Computed values

Tm-doped antipolar orthorhombic Pbca Hf$_{0.5}$Zr$_{0.5}$O$_{2}$ with 6.25% Tm on the cation sites and 1.56% charge-compensating O vacancies on the O sites, stress-free, one quasi-random Hf15Zr15Tm2O63 cell / r2SCAN (remark: not checked against measurements) / shortest lattice parameter of the pseudocubic cell 5.040 Å / intermediate axis length of the pseudocubic unit cell 5.106 Å / longest pseudocubic axis 5.259 Å
Ni (space group Fm-3m), free-standing 1.2 nm thick (111) film, 6 atomic layers / RPBE on rescaled PBEsol geometries / maximum magnetic moment per atomic site 0.72 μ_B / lowest signed atom-resolved magnetic moment (positive along the largest moment) 0.67 μ_B / sum of local magnetic moments per 6-atom cell 4.20 μ_B
bixbyite In2O3 (space group Ia-3), Ru on In's site, on the In site with 6 O neighbours at a mean 2.18 Å, net spin 3 μB at charge +2 and 2 μB at charge +1 / HISS (remark: such values missed their lab check) / energy released on relaxing charge state +2 from the equilibrium geometry of charge state +1 to its own 0.82 eV / electron–phonon coupling strength (Huang–Rhys factor) in charge state +2, from the geometry of charge state +1 16 / accepting-mode phonon energy ħΩ for charge state +2, along the +2/+1 configuration coordinate 46 meV / energy released on relaxing charge state +1 from the equilibrium geometry of charge state +2 to its own 0.83 eV / electron–phonon coupling strength (Huang–Rhys factor) in charge state +1, from the geometry of charge state +2 16 / accepting-mode phonon energy ħΩ for charge state +1, along the +2/+1 configuration coordinate 46 meV
NH$_{3}$-assisted H$_{2}$O$_{2}$ oxidation of the Si-Si bond of the Si model cluster SiF$_{3}$-SiH$_{3}$ in aqueous solution, 3 further explicit waters, etchant at 1 mol/L, its parts already together, multistep oxidation / ωB97M-V/SMD//B3LYP-D4 (remark: this method missed its lab check) / ΔG(separated reactants → reactant complex) at 25 °C 27.8 kJ mol⁻¹ / free energy of the Si–O bond-forming transition state TS1 relative to the isolated reactants at 25 °C 33.1 kJ mol⁻¹ / ΔG for forming the first intermediate, an adduct, from the separate reactants at 25 °C 29.7 kJ mol⁻¹ / free energy of intermediate 2 (an adduct) with respect to the isolated reactants at 25 °C -20.2 kJ mol⁻¹ / ΔG of TS3 relative to separated reactants (Si–O formation, Si–Si and O–O scission, H transfer, 25 °C) 17.5 kJ mol⁻¹ / Gibbs energy ΔG of the post-reactive complex relative to the reactants at infinite separation (25 °C) -575.6 kJ mol⁻¹
reaction Sc(acac)3(g) + SiH2Cl2(g) → ScSi(s) + 9/4 CH3C(O)CHCCH2(g) + 15/4 CO(g) + 15/4 H2(g) + 2 HCl(g), acac: acetylacetonate / RPBE//rev-vdW-DF2 (remark: this method missed its lab check, putting depositions too far uphill) / reaction energy without zero-point or thermal corrections 14.42 eV / Gibbs free energy of reaction at 200 °C and 1 bar partial pressure of each gas 6.14 eV / Gibbs free energy of reaction at 300 °C and 1 bar partial pressure of each gas 4.68 eV / Gibbs free energy of reaction at 400 °C and 1 bar partial pressure of each gas 3.23 eV
(10$\bar{1}$0) face of beta-Si$_{3}$N$_{4}$ carrying 4.5 NH$_{2}$ and 4.5 NH groups per square nanometer, etch step (*N)3Si(NH2) + HF(g) + H2O(g) → (*N)3SiF + H2O(g) + NH3(g) (HF replacing NH2, with H2O as the proton's relay), 1.32 nm² cell / r2SCAN+rVV10 (remark: not checked against measurements; a better way to the gas may need less) / total desorption energy of the two gaseous products 1.08 eV
gas-phase reaction Pt(acac)2 + Cl → Pt(CH$_{3}$C(O)CHC(CH$_{2}$)O)(acac) + HCl, acac: acetylacetonate / ωB97X-D3(BJ) / first reactant's reacting C–H bond length 1.10 Å / Mayer bond order of the first reactant's reacting carbon–hydrogen bond 0.96 / Pt Hirshfeld charge (first reactant) 0.34 e / Hirshfeld charge of the reaction-site C atom in the first reactant -0.11 e
2H-MoTe2 (P63/mmc) with I on 1% of the Te sites (2.6×10²⁰ cm⁻³), bulk layered crystal, periodic array of neutral dopants, at the undoped r2SCAN+rVV10 lattice, no spin-orbit coupling / r2SCAN on r2SCAN+rVV10 geometries (remark: the same calculation in HSE06 missed its lab check; the sampled k-points may miss some valleys) / electron optical mass 0.570 m_e / plasma energy E$_{p}$ without background dielectric screening 0.792 eV
amorphous In-Ga-Zn oxide (In:Ga:Zn = 4:1:1), In atom (bonded to 5 O at 2.08 to 2.30 Å), defect-free, quenched sample 6 / r2SCAN (remark: such values missed their lab check, which had only other elements; a learned potential made the glass) / ¹¹⁵In C_Q 215 MHz / η$_{Q}$ 0.56
Ta (space group Im$\bar{3}$m), Ru substituting for Ta at a ⟨100⟩ edge dislocation, Burgers vector ⟨100⟩, line along ⟨011⟩, glide plane (011), one defect per 9.3 Å of line / RPBE on PBEsol geometries (remark: the same calculation in r2SCAN missed its lab check) / defect–dislocation interaction energy, with attraction counted as positive 0.72 eV
the gas-phase dissociation RhCp(vtms)(CO)⁺ → Rh(vtms)(CO)⁺ (rearranged) + Cp, vtms: vinyltrimethylsilane / ωB97M-V//ωB97X-D3(BJ) (remark: not checked against measurements) / D(0 K) 3.13 eV
(001)-oriented polar orthorhombic Hf$_{0.5}$Zr$_{0.5}$O$_{2}$ film (space group Pca2_1) between two short-circuited RuAl(110) electrodes, 8 cation planes thick, ordered alloy, CsCl-type RuAl strained to fit the film, abrupt single-domain model, polarization counted from cubic fluorite, with 1/2 H added for each outermost cation at its top interface, polarized away from the top interface / r2SCAN+rVV10 (remark: not checked against measurements) / out-of-plane electric field in the film (negative when opposite to the polarization) 1.2 MV/cm
layered hexagonal phase of AlN with an yttrium cation fraction of 8.33%, constrained to stay flat, clamped to the wurtzite phase's (0001) plane at 0% biaxial strain, one quasi-random Al44Y4N48 cell / LDA (remark: not checked against measurements) / a lattice parameter 3.149 Å / c lattice parameter 4.454 Å
gas-phase reaction Cu(acac)(PH3) → Cu(acac) + PH3, acac: acetylacetonato / a collision-limit estimate on ωB97M-V//PBE0-D3(BJ) (remark: not checked against measurements) / upper limit of log10 k∞ (k∞ in s⁻¹) at 200 °C 3.1 / upper limit of log10 k∞ (k∞ in s⁻¹) at 300 °C 5.6 / upper limit of log10 k∞ (k∞ in s⁻¹) at 400 °C 7.3
HfZrO4 (space group Pc), Ta on Hf's site next to a vacancy of O, polar orthorhombic phase, Hf and Zr in alternate (001) planes, charge -2, spin 1/2, on the O site with 1 Hf and 2 Zr at a mean 2.11 Å, about C1 symmetry, nucleus: O with 2 Zr at 2.03 to 2.16 Å and 1 Hf at 2.09 Å, 3.61 Å from the atom with the most spin / r2SCAN on HSE06 geometries (remark: the sign means little, as η is near 1) / oxygen-17 quadrupole coupling constant (QCC) 1.05 MHz
amorphous SiO$_{2}$ on an amorphous InGaZnO$_{4}$ substrate (structural model 2), O vacancy with added 2 F (charge 0; at the interface; nearest its centre are F at 1.0 Å, F at 1.6 Å and Si at 1.8 Å) in a stack / PBEsol on HSE06 geometries (remark: atoms' shifts narrowly missed their lab check; one small model of the interface) / initial-state O 1s binding energy shift due to the defect, for a single atom 4.0 Å from the defect centre 0.01 eV / initial-state In 3d binding energy shift due to the defect, for a single atom 4.1 Å from the defect centre 0.01 eV / initial-state O 1s binding energy shift due to the defect, for a single atom 4.2 Å from the defect centre -0.11 eV / initial-state Si 2p binding energy shift due to the defect, for a single atom 4.4 Å from the defect centre -0.14 eV / initial-state O 1s binding energy shift due to the defect, for a single atom 4.7 Å from the defect centre 0.01 eV
O vacancy near the interface of nitrided SiO2 on 4H-SiC(11-20), 0.6 Å into the amorphous SiO2 from interface 1, at a site bonded to 2 Si / HSE06 (remark: one site in one model; one charge is only metastable; this method missed its lab check; includes rebonding) / fixed-geometry -1 → 0 level above the valence-band edge of 4H-SiC 1.77 eV / reorganisation energy released in charge state 0 after vertical charge transition from -1 3.02 eV / configuration coordinate displacement ΔQ for the 0/-1 transition 6.7 amu^½ Å
cubic BN, defect pair of hydrogen at an interstitial site and a nitrogen-site vacancy (H$_\text{i}$–V$_\text{N}$), charge +1, spin 1/2, about C3v symmetry, nucleus: N with 4 B at 1.49 to 1.58 Å, 2.98 Å from the atom with the most spin, mean of 3 alike / HSE06 / p contribution to the site's PAW-sphere spin magnetisation 0.008 electrons
gaseous Ge(OH)(iPr-amd)⁺, doublet, cation of: (N,N'-diisopropylacetamidinato)(hydroxo)germanium / ωB97X-D3(BJ) / ZPE correction 7.073 eV
MoP (space group P$\bar{6}$m2), free-standing (11$\bar{2}$0) nanofilm (thickness 1.13 nm), 7 atomic layers, with 5.6 Cl atoms/nm² adsorbed in an ordered layer on the top face, 300 K, current along [1-100] / PBEsol on rescaled r2SCAN geometries (remark: not checked against measurements; functionals differ widely on its moments; the adsorbed atoms are so close that they probably repel and overlap) / Sharvin conductance per unit width with E$_{F}$ shifted by -0.2 eV 3.67 G₀/nm / Sharvin conductance per unit width with E$_{F}$ shifted by -0.1 eV 3.80 G₀/nm / Sharvin conductance per unit width with E$_{F}$ shifted by +0.1 eV 3.97 G₀/nm / Sharvin conductance per unit width with E$_{F}$ shifted by +0.2 eV 4.54 G₀/nm
rearranged, initially bare m-ZrO$_{2}$(001) slab with O replaced at an areal density of 0.9 nm⁻² by 2 F per O, reaction O(surface) + F2(g) → 2 F(surface) + 1/2 O2(g), 1.07 nm² cell / RPBE//r2SCAN+rVV10 (remark: not checked against measurements; a rebuilt layer, which a real surface needn't reach) / mean energy of reaction for building up this coverage from zero -5.49 eV
alpha-quartz SiO$_{2}$ (space group P3$_{2}$21), defect pair of a magnesium substitutional on silicon and a germanium substitutional on silicon (Mg$_\text{Si}$–Ge$_\text{Si}$), in its lowest form at each charge / DD-r2SCAN (remark: not checked against measurements) / charge-state transition level (−/2−) referenced to the VBM 4.88 eV / ∂(ε(-1/-2) − E$_{VBM}$)/∂P -5 meV/GPa / pressure coefficient of the (-1/-2) transition level relative to the conduction band, as depth below the CBM 134 meV/GPa
clean Si(001)-(2×1) surface, band of the bend of SiH bonded to two Cl and Ge (the higher in wavenumber of 2 such; one mode per cell) at the reacting site after the step SiH2Cl2(g) → SiHCl2* + H* (at neighbouring atoms of two dimers in one row (bare Ge and bare Ge)), 2.4 nm² cell / r2SCAN+rVV10 (remark: not checked against measurements; the product may have lower forms) / IR intensity per cell from the dynamic dipole normal to the surface 9.9 km/mol
formation of Si(OH)$_{2}$(NH$_{2}$)(OOH) and SiH$_{3}$(NHSiH$_{3}$) from Si(OH)$_{2}$(NH$_{2}$)(N(SiH$_{3}$)$_{2}$) and H$_{2}$O$_{2}$ in aqueous solution, undissociated molecules at 1 mol/L in pure water, no explicit solvent / LC-ωPBE-D3(BJ)/SMD//B3LYP-D4 (remark: checked against only a few measurements) / free-energy change ΔG from reactants to products at 25 °C -11.5 kJ mol⁻¹
initially bare ZrN(100), after adsorbing 1.2 H per nm², removal of one surface atom as ZrH(g), 0.84 nm² cell / r2SCAN+rVV10 (remark: not checked against measurements; an upper bound) / energy of removal at the most favourable site found, using surface ligands where any are needed 8.63 eV
polar o-phase (Pca21) Hf$_{0.5}$Zr$_{0.5}$O$_{2}$ (100) film with 6 layers of metal ions and vacuum on both sides, polar axis c, Hf and Zr in alternate planes, 1×2 cell, bare, doped with 1 La for Hf and 1 F for O per 51 Å² cell, dopants in the second cation layer at the face with the lower vacuum level before doping / PBEsol on r2SCAN+rVV10 geometries (remark: the same calculation in r2SCAN+rVV10 missed its lab check) / segregation energy relative to the film center (negative if favorable) -0.589 eV per La
dissociation of adsorbed SiH$_{3}$N(CH$_{3}$)$_{2}$ into adsorbed N(CH$_{3}$)$_{2}$ and SiH$_{3}$ on Si-terminated NiSi$_{2}$(111) with 15.6 preadsorbed Ni atoms per nm², 1.15 nm² cell / rev-vdW-DF2 (remark: this method missed its lab check on clean surfaces' barriers; it binds differently on the clean surface; the clean surface's value is doubtful) / transition-state destabilization relative to the clean surface, both energies referenced to the gas (positive = less stable) -0.68 eV
alpha-Al$_{2}$O$_{3}$ (space group R$\bar{3}$c), defect pair of an oxygen-site vacancy and a gallium substitutional on aluminum (V$_\text{O}$–Ga$_\text{Al}$), net spin 1 μB at charge +1 and 0 μB at charge 0 / HSE06 + one-dimensional multiphonon theory (remark: one charge is never the lowest (negative U); such values missed their lab check badly, and real capture can be far faster) / hole capture cross section by direct multiphonon emission at room temperature for the defect in charge state 0 1.3e-19 cm² / hole capture cross section by direct multiphonon emission at 150 K for the defect in charge state 0 5e-20 cm² / hole capture cross section by direct multiphonon emission at 450 K for the defect in charge state 0 3.5e-19 cm² / hole capture coefficient C$_{p}$ at room temperature by direct multiphonon capture, initial charge state 0 1e-12 cm³/s / apparent activation energy E$_{σ}$ for hole capture at charge 0, from the cross-section near 300 K 0.05 eV
reaction NiCl2* + H* → NiCl* + HCl* on Ni-terminated δ-Ni2Si(100) (axes b < a < c) precovered with 11.5 H per nm², 1.05 nm² cell / optB88-vdW//rev-vdW-DF2 (remark: this method puts whole depositions too far uphill; an adsorbed state may be short-lived) / ΔE$_{rxn}$ (species adsorbed separately) -0.24 eV
antipolar orthorhombic (Pbca) HfO$_{2}$ co-doped with 9.38 cat.% Ga and 9.38 cat.% P, stress-free, one quasi-random Hf26Ga3P3O64 cell / r2SCAN+rVV10 (remark: not checked against measurements) / shortest lattice parameter of the pseudocubic cell 4.955 Å / intermediate axis length of the pseudocubic unit cell 5.092 Å / longest pseudocubic axis 5.194 Å
amorphous Ga-Zn-O with Ga:Zn = 5:1, O atom (bonded to 3 Ga; 2.08 Å from the defect) at an O vacancy (charge 0; the missing O was bonded to 3 Ga; nearest metals Ga at 1.5 Å, Ga at 1.5 Å, Ga at 2.0 Å, Ga at 3.2 Å and Zn at 3.3 Å) / HSE06 on r2SCAN geometries (remark: such values missed their lab check; a learned potential made the glass) / C_Q(¹⁷O) 2.58 MHz
GaAs, defect pair of an arsenic-site vacancy and a sulfur substitutional on arsenic (V$_\text{As}$–S$_\text{As}$), net spin 1 μB at charge +1 and 0 μB at charge 0 / DD-r2SCAN + one-dimensional multiphonon theory with HSE06 coupling (remark: one charge is never the lowest (negative U); one vibration describes it poorly; from an extrapolated curve; such values missed their lab check badly, and real capture can be far faster) / hole capture cross section by direct multiphonon emission at room temperature for the defect in charge state 0 7.8e-15 cm²